{"compound": "negatively charged NV center in diamond with back-site silicon, a strain of (+0.1%, +0.1%, 0%) and isotopic abundances of 0.65% ¹³C and 6% ²⁹Si", "method": "r²SCAN with core polarisation", "isotropic hyperfine coupling of ¹³C at C1 [MHz]": 155}